First-principles data

[r²SCAN+rVV10] Cl-covered Si(111), reaction AsH3(g) + Cl* → AsH2* + HCl(g) (exchange with a surface group; the two bonds swap partners) at a surface Si atom, 1.15 nm² cell (remark: its k-points omit Γ, so the gap may be too wide): calculated gap of the thin slab with its surface states (before the step) = 1.19 eV, calculated gap of the thin slab with its surface states (at the transition state) = 1.22 eV, calculated gap of the thin slab with its surface states (after the step, with any gaseous product gone) = 1.20 eV